Simulation summary

slab model of the orthorhombic Pca21 Hf₀.₅Zr₀.₅O₂ (101) surface (free-standing, 8 cation layers), polarization along c, alternating Hf and Zr planes, 1×2 supercell, 1 O²⁻ moved from the negative to the positive surface per 74 Å² cell by r2SCAN+rVV10 (remark: not checked against measurements) -> layer-averaged bond length for cation layer 7 (layer 1 at the positive polar face) 2.123 Å, layer-averaged bond length for cation layer 8 (layer 1 at the positive polar face) 2.067 Å